crystal, symmetry, system, method, remark, surface energy γ [J/m^2]
(010) monoclinic CuSn2As3 surface, "Cc, no. 9", 6.2 Å film, r²SCAN, -, 0.65
(110) monoclinic CrFeSb4 surface, "P2/m, no. 10", 11.1 Å film, HSE, doubtful: it includes the strain energy of another functional's geometry, 0.35
(110) cubic VMo surface, "Pm-3m, no. 221", 8.6 Å film, r²SCAN, -, 2.85
(10-10) hexagonal ZrTa2 surface, "P63/mmc, no. 194", 14.4 Å film, DFT-LDA, doubtful: it includes the strain energy of another functional's geometry, 2.43
(11-20) rhombohedral Ba3As surface, "R-3m, no. 166", 4.6 Å film, HSE, doubtful: it includes the strain energy of another functional's geometry, 0.38
(10-10) trigonal Ti6In2O surface, "P-3m1, no. 164", 15.2 Å film, GGA-PBEsol, -, 1.79
MnRh3Ga2, P-3m1, "(11-20) surface, 8.5 Å film", HSE, doubtful: it includes the strain energy of another functional's geometry, 1.88
V5Mn6Ge, Cmmm, "(010) surface, 18.1 Å film", r²SCAN, doubtful, 2.32